Relaxed structures from a DFT study of interstitial H at the threading edge (a-type) dislocation in AlN (P63mc)

They can include metastable forms and reference structures, such as a clean host or a free molecule. Learned potentials proposed many of the starting structures, and made any amorphous part.

The defect in the dipole's cell (Al340HN340, charge +1), relaxed in r2SCAN:
681
Lattice="26.4386 0 -0.0002 1.6211 26.9622 -0.0001 0 0 9.9566" pbc="T T T"
Al 26.315 19.316 0.004
Al 16.974 22.113 -0.001
Al 27.419 22.088 0
Al 22.159 24.48 0.001
Al 23.519 18.813 0.067
Al 20.179 21.919 0.083
Al 24.388 22.06 0.121
N 8.98 9.06 1.818
N 22.187 16.241 1.829
N 20.88 19.099 1.848
N 23.475 19.113 1.843
N 18.921 0.197 1.905
N 22.191 0.172 1.903
N 15.619 0.345 1.903
N 25.49 0.27 1.9
N 2.376 0.431 1.898
N 12.296 0.543 1.902
N 5.7 0.595 1.9
N 8.997 0.655 1.902
N 20.57 2.828 1.896
N 23.809 2.843 1.895
N 0.645 2.946 1.896
N 17.326 2.899 1.898
N 3.963 3.11 1.897
N 14.034 3.06 1.9
N 7.326 3.307 1.901
N 10.68 3.281 1.901
N 19.008 5.519 1.891
N 22.189 5.486 1.889
N 25.38 5.533 1.89
N 15.805 5.631 1.896
N 2.169 5.659 1.895
N 12.529 5.84 1.904
N 5.467 5.875 1.904
N 8.984 6.245 1.93
N 20.658 8.189 1.879
N 23.724 8.192 1.879
N 17.613 8.281 1.88
N 26.777 8.291 1.88
N 3.334 8.48 1.877
N 14.624 8.459 1.878
N 11.749 8.733 1.855
N 6.204 8.767 1.852
N 22.19 10.887 1.869
N 19.208 10.953 1.871
N 25.174 10.954 1.871
N 1.679 11.143 1.874
N 16.268 11.135 1.874
N 4.583 11.389 1.868
N 13.366 11.371 1.869
N 7.482 11.627 1.854
N 10.476 11.618 1.855
N 20.714 13.61 1.858
N 23.663 13.607 1.859
N 17.802 13.81 1.87
N 26.576 13.809 1.871
N 3.048 14.044 1.874
N 14.894 14.039 1.874
N 5.98 14.247 1.869
N 11.97 14.242 1.869
N 8.977 14.314 1.866
N 19.321 16.465 1.859
N 25.049 16.459 1.862
N 1.51 16.705 1.877
N 16.425 16.713 1.876
N 4.459 16.892 1.877
N 13.482 16.895 1.876
N 7.463 16.989 1.875
N 10.485 16.99 1.875
N 26.306 19.349 1.881
N 18.051 19.372 1.877
N 2.844 19.524 1.885
N 15.085 19.541 1.884
N 5.894 19.637 1.883
N 12.048 19.647 1.883
N 8.974 19.68 1.883
Al 22.105 20.67 1.877
N 24.015 21.847 1.9
N 16.995 22.094 1.909
N 27.354 22.055 1.904
N 4.17 22.217 1.896
N 7.38 22.311 1.892
N 10.57 22.324 1.893
N 13.764 22.251 1.897
N 22.169 24.449 1.915
N 25.515 24.549 1.904
N 18.827 24.594 1.91
N 2.415 24.727 1.901
N 15.503 24.796 1.904
N 5.714 24.883 1.898
N 12.227 24.934 1.899
N 8.978 24.963 1.897
N 20.308 21.867 1.968
Al 18.935 2.012 2.477
Al 22.19 1.986 2.476
Al 25.466 2.074 2.477
Al 2.336 2.227 2.476
Al 15.65 2.153 2.477
Al 5.673 2.402 2.476
Al 12.325 2.353 2.477
Al 8.999 2.472 2.476
Al 20.59 4.63 2.476
Al 23.793 4.644 2.475
Al 0.583 4.741 2.477
Al 17.382 4.701 2.477
Al 3.858 4.9 2.479
Al 14.13 4.857 2.479
Al 7.228 5.104 2.495
Al 10.789 5.074 2.502
Al 19.104 7.316 2.477
Al 22.191 7.282 2.476
Al 25.282 7.329 2.477
Al 16.049 7.427 2.48
Al 1.91 7.45 2.48
Al 4.902 7.639 2.482
Al 13.059 7.611 2.482
Al 7.716 7.943 2.49
Al 10.226 7.917 2.486
Al 20.68 9.978 2.474
Al 23.7 9.98 2.474
Al 17.682 10.075 2.475
Al 26.703 10.083 2.476
Al 3.215 10.276 2.475
Al 14.736 10.259 2.474
Al 6.113 10.539 2.471
Al 11.837 10.514 2.47
Al 8.977 10.759 2.469
Al 19.205 12.733 2.471
Al 22.187 12.66 2.469
Al 25.172 12.732 2.473
Al 1.665 12.936 2.474
Al 16.278 12.931 2.472
Al 4.577 13.174 2.473
Al 13.369 13.161 2.472
Al 7.495 13.377 2.474
Al 10.457 13.37 2.474
Al 20.696 15.368 2.464
Al 23.669 15.363 2.468
Al 17.798 15.599 2.47
Al 26.576 15.593 2.475
Al 3.044 15.833 2.476
Al 14.896 15.832 2.474
Al 5.988 16.019 2.476
Al 11.959 16.016 2.476
Al 8.975 16.083 2.476
Al 22.169 17.963 2.461
Al 19.385 18.246 2.46
Al 24.971 18.233 2.48
Al 1.42 18.493 2.482
Al 16.51 18.507 2.478
Al 4.406 18.675 2.478
Al 13.535 18.68 2.477
Al 7.447 18.769 2.476
Al 10.502 18.77 2.476
Al 18.557 21.112 2.481
Al 25.792 21.076 2.493
Al 2.609 21.295 2.479
Al 15.321 21.317 2.475
Al 5.806 21.418 2.475
Al 12.142 21.43 2.475
Al 8.978 21.464 2.475
Al 20.457 23.669 2.487
Al 23.856 23.656 2.489
Al 27.239 23.846 2.479
Al 17.109 23.886 2.479
Al 4.106 24.005 2.477
Al 13.829 24.042 2.477
Al 7.364 24.101 2.476
Al 10.594 24.115 2.476
Al 22.17 26.288 2.477
Al 18.86 26.406 2.479
Al 25.481 26.365 2.481
Al 2.373 26.523 2.477
Al 15.538 26.6 2.477
Al 5.692 26.68 2.475
Al 12.245 26.738 2.476
Al 8.98 26.765 2.475
N 7.686 7.847 4.341
N 10.259 7.829 4.341
N 8.976 10.729 4.326
N 7.501 13.358 4.35
N 20.687 15.342 4.34
N 23.682 15.339 4.342
N 22.186 17.898 4.296
N 19.383 18.211 4.335
N 24.972 18.201 4.346
N 18.935 2.027 4.389
N 22.192 2.001 4.387
N 25.466 2.093 4.385
N 15.649 2.174 4.39
N 2.335 2.253 4.386
N 5.675 2.427 4.391
N 12.32 2.377 4.393
N 8.998 2.494 4.392
N 20.592 4.639 4.38
N 17.387 4.712 4.382
N 23.793 4.656 4.379
N 0.578 4.757 4.38
N 3.851 4.92 4.385
N 14.134 4.874 4.386
N 7.237 5.132 4.393
N 10.768 5.108 4.393
N 19.11 7.313 4.369
N 22.191 7.283 4.369
N 25.277 7.328 4.369
N 1.894 7.442 4.367
N 16.064 7.416 4.368
N 4.869 7.613 4.36
N 13.091 7.584 4.362
N 20.678 9.969 4.362
N 23.702 9.973 4.362
N 17.677 10.06 4.363
N 26.708 10.07 4.363
N 14.731 10.238 4.363
N 3.219 10.257 4.363
N 6.116 10.51 4.351
N 11.833 10.485 4.353
N 22.187 12.648 4.353
N 19.192 12.714 4.355
N 25.184 12.716 4.356
N 1.679 12.918 4.362
N 16.264 12.91 4.362
N 13.356 13.139 4.361
N 4.588 13.154 4.36
N 10.448 13.35 4.35
N 17.787 15.577 4.357
N 26.584 15.575 4.359
N 3.05 15.818 4.366
N 14.887 15.814 4.365
N 5.992 16.008 4.362
N 11.952 16.002 4.362
N 8.974 16.073 4.36
N 1.403 18.485 4.373
N 16.521 18.492 4.371
N 4.396 18.671 4.373
N 13.54 18.672 4.373
N 7.443 18.768 4.371
N 10.503 18.768 4.371
N 18.587 21.114 4.41
N 25.743 21.094 4.413
N 2.582 21.307 4.393
N 15.34 21.324 4.392
N 5.796 21.429 4.383
N 12.149 21.438 4.383
N 8.977 21.473 4.381
N 20.469 23.698 4.406
N 23.858 23.659 4.401
N 17.118 23.904 4.397
N 27.226 23.864 4.393
N 4.099 24.026 4.389
N 7.362 24.12 4.386
N 10.595 24.132 4.386
N 13.833 24.06 4.39
N 22.172 26.3 4.398
N 18.86 26.427 4.396
N 25.479 26.378 4.393
N 2.37 26.548 4.389
N 15.537 26.623 4.393
N 5.692 26.705 4.388
N 8.98 26.787 4.388
N 12.244 26.759 4.39
N 22.224 20.709 4.776
Al 12.539 5.847 4.939
Al 5.452 5.884 4.937
Al 8.979 6.303 4.86
Al 8.979 9 4.939
Al 20.908 18.998 4.945
Al 18.915 0.229 4.968
Al 22.191 0.204 4.967
Al 25.497 0.303 4.965
Al 15.61 0.377 4.967
Al 2.382 0.464 4.965
Al 5.704 0.622 4.963
Al 12.29 0.57 4.964
Al 8.996 0.677 4.962
Al 17.323 2.923 4.963
Al 20.57 2.85 4.964
Al 23.812 2.869 4.963
Al 0.647 2.974 4.961
Al 3.963 3.138 4.959
Al 14.031 3.086 4.96
Al 7.326 3.333 4.953
Al 10.678 3.31 4.954
Al 19.011 5.53 4.96
Al 22.19 5.498 4.96
Al 25.378 5.546 4.959
Al 15.813 5.641 4.956
Al 2.16 5.672 4.954
Al 20.658 8.186 4.962
Al 23.724 8.19 4.961
Al 17.615 8.273 4.962
Al 26.775 8.284 4.962
Al 14.629 8.442 4.962
Al 3.328 8.464 4.962
Al 6.208 8.729 4.953
Al 11.745 8.698 4.953
Al 19.199 10.935 4.962
Al 22.189 10.873 4.962
Al 25.181 10.937 4.963
Al 1.69 11.122 4.962
Al 16.256 11.113 4.962
Al 13.352 11.345 4.96
Al 4.596 11.364 4.96
Al 7.493 11.597 4.958
Al 10.463 11.588 4.958
Al 20.703 13.583 4.96
Al 23.67 13.58 4.962
Al 17.784 13.783 4.96
Al 26.593 13.781 4.961
Al 3.066 14.019 4.963
Al 14.876 14.013 4.962
Al 5.995 14.225 4.963
Al 11.955 14.219 4.963
Al 8.977 14.297 4.961
Al 22.184 16.194 4.96
Al 19.31 16.426 4.957
Al 25.057 16.416 4.962
Al 1.52 16.68 4.968
Al 16.414 16.687 4.965
Al 4.469 16.875 4.968
Al 13.473 16.876 4.967
Al 7.466 16.978 4.966
Al 10.482 16.978 4.966
Al 23.452 19.006 4.966
Al 18.075 19.338 4.98
Al 26.284 19.32 4.984
Al 2.836 19.513 4.975
Al 15.095 19.528 4.974
Al 5.893 19.634 4.97
Al 12.051 19.642 4.97
Al 8.975 19.678 4.968
Al 20.274 21.921 4.98
Al 24.003 21.874 4.994
Al 16.992 22.112 4.981
Al 27.354 22.08 4.979
Al 4.171 22.234 4.971
Al 7.381 22.324 4.968
Al 10.572 22.335 4.968
Al 13.766 22.262 4.971
Al 22.164 24.49 4.981
Al 18.814 24.629 4.979
Al 25.522 24.581 4.973
Al 2.42 24.759 4.969
Al 15.497 24.821 4.97
Al 5.719 24.908 4.967
Al 8.98 24.983 4.966
Al 12.226 24.954 4.967
Al 22.143 20.64 6.726
N 11.75 8.733 6.833
N 6.204 8.766 6.831
N 8.98 9.06 6.796
N 22.19 10.886 6.848
N 19.208 10.952 6.849
N 25.174 10.953 6.849
N 4.583 11.389 6.847
N 13.366 11.37 6.847
N 7.482 11.627 6.832
N 10.476 11.618 6.833
N 20.713 13.608 6.837
N 23.663 13.605 6.838
N 17.801 13.81 6.848
N 26.578 13.805 6.848
N 5.98 14.247 6.847
N 11.97 14.242 6.847
N 8.977 14.314 6.845
N 22.186 16.238 6.819
N 19.32 16.463 6.838
N 25.053 16.451 6.841
N 20.882 19.097 6.792
N 23.484 19.099 6.819
N 18.923 0.196 6.884
N 22.189 0.173 6.882
N 15.621 0.342 6.882
N 25.491 0.271 6.877
N 2.376 0.431 6.876
N 12.296 0.543 6.88
N 5.7 0.595 6.878
N 8.997 0.654 6.88
N 20.57 2.828 6.874
N 23.809 2.844 6.874
N 0.646 2.946 6.873
N 17.327 2.899 6.876
N 3.963 3.11 6.875
N 14.035 3.059 6.878
N 7.326 3.307 6.879
N 10.681 3.281 6.88
N 19.008 5.519 6.869
N 22.189 5.486 6.867
N 25.38 5.533 6.869
N 15.805 5.631 6.874
N 2.169 5.659 6.873
N 12.529 5.839 6.882
N 5.467 5.875 6.882
N 8.984 6.245 6.908
N 20.658 8.189 6.858
N 23.724 8.192 6.858
N 17.613 8.281 6.858
N 26.777 8.29 6.858
N 3.334 8.479 6.855
N 14.624 8.459 6.856
N 1.679 11.142 6.852
N 16.268 11.135 6.852
N 3.049 14.044 6.852
N 14.894 14.039 6.852
N 1.511 16.706 6.857
N 16.425 16.713 6.854
N 4.46 16.892 6.855
N 13.482 16.895 6.855
N 7.463 16.989 6.853
N 10.485 16.99 6.853
N 18.055 19.369 6.859
N 26.308 19.351 6.863
N 2.845 19.524 6.862
N 15.087 19.541 6.862
N 5.895 19.637 6.861
N 12.049 19.647 6.861
N 8.974 19.68 6.861
N 20.364 21.845 6.866
N 23.984 21.837 6.897
N 17.004 22.092 6.883
N 27.351 22.057 6.881
N 4.17 22.218 6.873
N 7.38 22.311 6.87
N 10.571 22.323 6.87
N 13.766 22.25 6.874
N 22.175 24.45 6.902
N 25.515 24.548 6.887
N 18.835 24.583 6.893
N 2.414 24.727 6.879
N 15.505 24.794 6.882
N 5.714 24.883 6.876
N 12.228 24.934 6.877
N 8.978 24.963 6.875
Al 6.113 10.538 7.449
Al 11.837 10.514 7.448
Al 8.977 10.759 7.447
Al 19.204 12.732 7.449
Al 22.187 12.659 7.447
Al 25.173 12.731 7.45
Al 20.695 15.367 7.44
Al 23.672 15.362 7.443
Al 17.797 15.598 7.448
Al 26.579 15.589 7.447
Al 22.181 17.973 7.418
Al 19.394 18.246 7.432
Al 24.967 18.228 7.43
Al 18.577 21.111 7.438
Al 25.767 21.09 7.416
Al 2.606 21.296 7.445
Al 23.871 23.64 7.442
Al 27.237 23.846 7.45
Al 25.482 26.366 7.446
Al 18.935 2.011 7.455
Al 22.189 1.987 7.454
Al 25.467 2.075 7.453
Al 2.337 2.227 7.454
Al 15.651 2.151 7.455
Al 5.673 2.402 7.454
Al 12.325 2.353 7.455
Al 8.999 2.472 7.454
Al 20.59 4.63 7.454
Al 23.793 4.644 7.454
Al 0.583 4.741 7.454
Al 17.382 4.7 7.455
Al 3.858 4.9 7.457
Al 14.13 4.856 7.457
Al 7.228 5.104 7.473
Al 10.789 5.074 7.48
Al 19.104 7.316 7.455
Al 22.191 7.282 7.454
Al 25.283 7.329 7.455
Al 16.049 7.427 7.458
Al 1.91 7.45 7.458
Al 4.902 7.639 7.46
Al 13.059 7.611 7.46
Al 7.716 7.943 7.468
Al 10.226 7.917 7.465
Al 20.679 9.978 7.452
Al 23.7 9.98 7.452
Al 17.682 10.075 7.453
Al 26.703 10.083 7.454
Al 3.216 10.276 7.453
Al 14.736 10.259 7.453
Al 1.667 12.934 7.45
Al 16.278 12.931 7.45
Al 4.577 13.173 7.451
Al 13.369 13.161 7.45
Al 7.495 13.377 7.453
Al 10.457 13.37 7.452
Al 3.046 15.833 7.453
Al 14.896 15.832 7.452
Al 5.988 16.019 7.454
Al 11.959 16.016 7.454
Al 8.975 16.083 7.454
Al 1.42 18.495 7.457
Al 16.511 18.506 7.457
Al 4.406 18.675 7.455
Al 13.535 18.68 7.455
Al 7.447 18.769 7.454
Al 10.502 18.771 7.454
Al 15.325 21.317 7.452
Al 5.806 21.419 7.452
Al 12.143 21.43 7.453
Al 8.978 21.464 7.453
Al 20.472 23.644 7.455
Al 17.112 23.883 7.458
Al 4.105 24.005 7.453
Al 13.83 24.042 7.455
Al 7.364 24.101 7.453
Al 10.594 24.115 7.454
Al 22.171 26.285 7.458
Al 18.864 26.401 7.456
Al 2.372 26.524 7.453
Al 15.539 26.598 7.455
Al 5.692 26.68 7.453
Al 12.246 26.737 7.454
Al 8.98 26.765 7.453
H 22.236 21.122 9.017
N 19.11 7.313 9.347
N 22.191 7.283 9.347
N 25.277 7.329 9.347
N 1.894 7.443 9.345
N 16.064 7.416 9.346
N 4.87 7.613 9.339
N 13.091 7.584 9.34
N 7.686 7.847 9.319
N 10.259 7.829 9.319
N 20.678 9.97 9.34
N 23.702 9.973 9.34
N 17.677 10.06 9.341
N 26.708 10.07 9.341
N 14.731 10.237 9.341
N 3.221 10.255 9.341
N 6.117 10.509 9.329
N 11.833 10.485 9.331
N 8.976 10.729 9.304
N 22.187 12.649 9.331
N 19.192 12.714 9.333
N 25.185 12.715 9.335
N 1.684 12.912 9.34
N 16.263 12.909 9.34
N 13.355 13.138 9.339
N 4.591 13.153 9.338
N 10.448 13.35 9.328
N 7.502 13.357 9.328
N 20.681 15.343 9.317
N 23.684 15.34 9.321
N 17.782 15.574 9.335
N 26.603 15.559 9.334
N 3.058 15.816 9.343
N 14.885 15.813 9.343
N 5.996 16.007 9.34
N 11.951 16.002 9.34
N 8.975 16.073 9.339
N 22.178 17.915 9.274
N 19.374 18.208 9.312
N 25.022 18.17 9.314
N 16.513 18.49 9.349
N 7.446 18.767 9.349
N 10.502 18.767 9.349
N 18.936 2.026 9.367
N 22.19 2.004 9.365
N 25.469 2.103 9.362
N 15.649 2.174 9.367
N 2.337 2.256 9.364
N 5.676 2.428 9.369
N 12.32 2.378 9.371
N 8.998 2.494 9.37
N 20.592 4.64 9.358
N 17.387 4.712 9.36
N 23.792 4.658 9.357
N 0.579 4.76 9.358
N 3.852 4.921 9.363
N 14.134 4.874 9.365
N 7.237 5.132 9.371
N 10.768 5.108 9.371
N 1.423 18.482 9.351
N 4.405 18.669 9.351
N 13.537 18.671 9.351
N 18.544 21.125 9.38
N 25.823 21.099 9.369
N 2.609 21.305 9.365
N 15.327 21.324 9.368
N 5.803 21.429 9.361
N 12.147 21.438 9.361
N 8.978 21.473 9.359
N 20.458 23.673 9.386
N 23.902 23.687 9.374
N 17.11 23.907 9.376
N 27.239 23.871 9.373
N 4.103 24.028 9.367
N 7.364 24.12 9.364
N 10.595 24.132 9.364
N 13.831 24.061 9.368
N 22.173 26.293 9.378
N 18.86 26.429 9.372
N 25.489 26.409 9.363
N 2.373 26.554 9.366
N 15.536 26.624 9.371
N 5.693 26.707 9.366
N 8.98 26.788 9.366
N 12.244 26.76 9.368
Al 8.979 6.303 9.838
N 21.754 20.734 9.828
Al 18.915 0.227 9.946
Al 22.19 0.209 9.945
Al 25.506 0.32 9.944
Al 15.609 0.378 9.945
Al 2.385 0.468 9.943
Al 5.705 0.623 9.941
Al 12.289 0.571 9.942
Al 8.996 0.677 9.94
Al 17.324 2.923 9.941
Al 20.569 2.852 9.942
Al 23.812 2.871 9.94
Al 0.65 2.978 9.939
Al 3.964 3.14 9.937
Al 14.031 3.087 9.938
Al 7.327 3.334 9.931
Al 10.678 3.311 9.932
Al 19.011 5.53 9.938
Al 22.189 5.499 9.939
Al 25.378 5.547 9.937
Al 15.813 5.641 9.934
Al 2.161 5.673 9.933
Al 12.539 5.848 9.917
Al 5.453 5.884 9.915
Al 20.658 8.186 9.94
Al 23.723 8.19 9.94
Al 17.615 8.273 9.941
Al 26.775 8.284 9.94
Al 14.629 8.441 9.941
Al 3.329 8.463 9.94
Al 6.209 8.729 9.931
Al 11.746 8.698 9.931
Al 8.979 9 9.917
Al 19.199 10.935 9.94
Al 22.189 10.873 9.94
Al 25.182 10.936 9.941
Al 1.692 11.119 9.941
Al 16.255 11.113 9.94
Al 13.352 11.345 9.938
Al 4.597 11.363 9.939
Al 7.494 11.597 9.936
Al 10.463 11.588 9.936
Al 20.702 13.583 9.938
Al 23.671 13.578 9.94
Al 17.782 13.782 9.938
Al 26.6 13.77 9.941
Al 3.069 14.017 9.941
Al 14.875 14.013 9.94
Al 5.996 14.225 9.941
Al 11.955 14.219 9.941
Al 8.977 14.296 9.939
Al 22.178 16.188 9.929
Al 19.302 16.425 9.935
Al 25.083 16.381 9.94
Al 1.53 16.677 9.945
Al 16.41 16.686 9.943
Al 4.474 16.874 9.947
Al 13.472 16.876 9.946
Al 7.468 16.978 9.944
Al 10.482 16.978 9.944
Al 5.898 19.634 9.949
Al 12.05 19.642 9.948
Al 8.976 19.678 9.947
Al 4.185 22.236 9.95
Al 7.385 22.325 9.946
Al 10.571 22.335 9.946
Al 13.76 22.263 9.949
Al 25.562 24.644 9.949
Al 2.432 24.769 9.949
Al 15.494 24.824 9.949
Al 5.722 24.911 9.946
Al 8.98 24.984 9.944
Al 12.225 24.955 9.945
Al 20.879 18.998 9.95
Al 18.062 19.343 9.951
Al 2.851 19.511 9.954
Al 15.09 19.528 9.952
Al 18.81 24.632 9.951
